crystal & space group & case & functional & remark & result & lab value \\
\hline
Sn2CGe & P-4m2, No. 115 & - & GGA-PBEsol & - & density of states within about 0.2 eV of the Fermi level 0.181 states/eV per atom; mean Fermi velocity 3.770 10⁵ m/s; shear modulus (Hill average) 38.60 GPa; Young's modulus (Hill average) 99.45 GPa; elastic constant C11 126.7 GPa; elastic constant C12 49.46 GPa & - \\
TaN (tantalum nitride) & P6_3/mmc, No. 194 & lattice fixed to that of ZrN & GGA-PBE & - & density of states within about 0.2 eV of the Fermi level 0.296 states/eV per atom & - \\
cubic Laves phase Al2Lu & - & - & LDA & - & density of states within about 0.2 eV of the Fermi level 0.621 states/eV per atom & - \\
HfCoCuAl intermetallic & Pmm2, No. 25 & - & LDA & - & density of states within about 0.2 eV of the Fermi level 0.691 states/eV per atom; mean Fermi velocity 3.671 10⁵ m/s & - \\
B2 LiMg & Pm-3m & at 3 GPa & GGA-PBE & - & density of states within about 0.2 eV of the Fermi level 0.399 states/eV per atom; mean Fermi velocity 9.273 10⁵ m/s & - \\
ZrSnS2Te2 & - & freestanding sheet, under an in-plane biaxial strain of +1.5% & GGA-PBEsol & - & density of states within about 0.2 eV of the Fermi level 0.299 states/eV per atom & - \\
B2 FeCo & Pm-3m, No. 221 & -3% [110] uniaxial strain, lateral dimensions fixed & RPBE & - & density of states within about 0.2 eV of the Fermi level 0.627 states/eV per atom; mean Fermi velocity 3.807 10⁵ m/s; spin polarisation near the Fermi level -53.38 %; largest spin moment on one atom 2.850 μB; energy relative to the unstrained cell 11.83 meV/atom; uniaxial stress, positive in tension -10.27 GPa & unstrained FeCo (Pm-3m): ordered moment 2.9 μB (for Fe) \\
CsCl-type AlIr & - & - & GGA-PBEsol & doubtful & density of states within about 0.2 eV of the Fermi level 0.266 states/eV per atom & - \\
GaAs & P63/mmc & - & GGA-PBE & - & density of states within about 0.2 eV of the Fermi level 0.417 states/eV per atom; mean Fermi velocity 8.868 10⁵ m/s & - \\
MoVGeSi3 & Amm2, No. 38 & - & optB88-vdW & - & density of states within about 0.2 eV of the Fermi level 0.370 states/eV per atom & - \\
SnMoSe4 (tin molybdenum selenide) & P-6m2, No. 187 & biaxial ε∥ = -1%, (0001) plane & LDA & - & density of states within about 0.2 eV of the Fermi level 0.341 states/eV per atom & - \\
Ni6GeSi & P4/mmm, No. 123 & biaxial ε∥ = -3%, (001) plane & optB88-vdW & doubtful & density of states within about 0.2 eV of the Fermi level 0.440 states/eV per atom & - \\
HfNbC2 (hafnium niobium carbide) & P-6m2, No. 187 & - & LAK & - & density of states within about 0.2 eV of the Fermi level 0.351 states/eV per atom & - \\
Hf2Ti2CrN5 (hafnium titanium chromium nitride) & I4mm, No. 107 & - & r²SCAN & - & density of states within about 0.2 eV of the Fermi level 0.467 states/eV per atom; spin polarisation near the Fermi level -3.71 %; largest spin moment on one atom 0.393 μB & - \\
TiWN2 (titanium tungsten nitride) & R-3m, No. 166 & - & SCAN & - & density of states within about 0.2 eV of the Fermi level 0.516 states/eV per atom & - \\
NbMo intermetallic & Cmmm, No. 65 & sheared by +1.5% between the [010] and [100] axes & GGA-PBE & - & density of states within about 0.2 eV of the Fermi level 0.639 states/eV per atom; mean Fermi velocity 7.490 10⁵ m/s; energy relative to the unstrained cell 0.605 meV/atom; shear stress 0.753 GPa & - \\
Ge3Sn & P-4m2, No. 115 & - & WC & - & density of states within about 0.2 eV of the Fermi level 0.068 states/eV per atom & - \\
TaNb2C3 & P-3m1 & - & LAK & - & density of states within about 0.2 eV of the Fermi level 0.320 states/eV per atom & - \\
NbTiIr4 intermetallic & F-43m, No. 216 & lattice fixed to that of ZrTiIr4 & GGA-PBEsol & - & density of states within about 0.2 eV of the Fermi level 1.367 states/eV per atom & - \\
Fe4RhCo3 intermetallic & P4/mmm, No. 123 & biaxial ε∥ = -3.6%, (001) plane & LDA & - & density of states within about 0.2 eV of the Fermi level 1.148 states/eV per atom; spin polarisation near the Fermi level -54.44 %; largest spin moment on one atom 2.632 μB & - \\
fluorite-type NiSi2 & - & - & LAK & - & density of states within about 0.2 eV of the Fermi level 0.271 states/eV per atom; mean Fermi velocity 6.666 10⁵ m/s & - \\
Ti2CdPb intermetallic & Pmmm, No. 47 & - & WC & - & density of states within about 0.2 eV of the Fermi level 0.831 states/eV per atom; mean Fermi velocity 3.121 10⁵ m/s; shear modulus (Hill average) 48.09 GPa; Young's modulus (Hill average) 124.6 GPa; Poisson's ratio (Hill average) 0.296; longitudinal speed of sound in a polycrystal 4.299 km/s & - \\
NbW4 intermetallic & Fmmm, No. 69 & -3% uniaxial deformation along [010] & LDA & - & density of states within about 0.2 eV of the Fermi level 0.419 states/eV per atom & - \\
V4ZrN5 (vanadium zirconium nitride) & R-3m, No. 166 & - & LDA & - & density of states within about 0.2 eV of the Fermi level 0.705 states/eV per atom & - \\